We ran r2SCAN+rVV10 on a single Sn adatom at an A step (with a square microfacet) of Pd(111) (remark: the slab's magnetism may be an artefact) and found that its adsorption energy difference between the foot of the step and the terrace (step minus terrace, negative if the step is favored) is -0.895 eV.

We ran PBEsol on a single Bi adatom at a close-packed step of Au(100) and found that its adsorption energy difference between the foot of the step and the terrace (step minus terrace, negative if the step is favored) is 0.010 eV.

When a single W atom adsorbed at an A-type, square-microfaceted step of Ir(111) is calculated with r2SCAN+rVV10, the adsorption energy difference between the foot of the step and the terrace (step minus terrace, negative if the step is favored) is -1.712 eV.

We ran RPBE on a single Fe adatom at a close-packed step of Nb(110) (remark: the adatom is metastable, as it's lower once it enters or rearranges the surface; the slab's magnetism may be an artefact) and found that its adsorption energy difference between the foot of the step and the terrace (step minus terrace, negative if the step is favored) is -0.648 eV.

We ran r2SCAN+rVV10 on a single Au adatom at a close-packed step of Ag(100) and found that its adsorption energy difference between the foot of the step and the terrace (step minus terrace, negative if the step is favored) is -0.293 eV.

We ran RPBE on a single Nb adatom at a close-packed step of V(110) (remark: the program warned about an electronic state) and found that its adsorption energy difference between the foot of the step and the terrace (step minus terrace, negative if the step is favored) is -0.967 eV.

We ran r2SCAN+rVV10 on a single Bi adatom at a close-packed step of Mo(110) (remark: the slab's magnetism may be an artefact) and found that its adsorption energy difference between the foot of the step and the terrace (step minus terrace, negative if the step is favored) is -0.474 eV.

When a single In atom adsorbed at an A-type, square-microfaceted step of Ni(111) is calculated with r2SCAN+rVV10, the adsorption energy difference between the foot of the step and the terrace (step minus terrace, negative if the step is favored) is -0.705 eV.

We ran PBEsol on a single Ta atom adsorbed at a close-packed step of Pt(100) (remark: the adatom is metastable, as it's lower once it enters or rearranges the surface) and found that its adsorption energy difference between the foot of the step and the terrace (step minus terrace, negative if the step is favored) is -0.488 eV.

When an isolated Ru adatom at the B step of Ru(0001) (triangular microfacet) whose edge row has Ta in every third site is calculated with RPBE (remark: the added element's arrangement is assumed), the adsorption energy difference between the foot of the step and the terrace (step minus terrace, negative if the step is favored) is -0.543 eV.

We ran r2SCAN+rVV10 on a single Sn atom adsorbed at a close-packed step of W(110) (remark: the slab's magnetism may be an artefact) and found that its adsorption energy difference between the foot of the step and the terrace (step minus terrace, negative if the step is favored) is -0.684 eV.

When a single Al atom adsorbed at an A-type, square-microfaceted step of Mg(0001) is calculated with PBEsol (remark: the adatom is metastable, as it's lower once it enters or rearranges the surface), the adsorption energy difference between the foot of the step and the terrace (step minus terrace, negative if the step is favored) is -1.016 eV.

We ran PBEsol on a single Sn atom adsorbed at a close-packed step of Ta(110) and found that its adsorption energy difference between the foot of the step and the terrace (step minus terrace, negative if the step is favored) is -0.974 eV.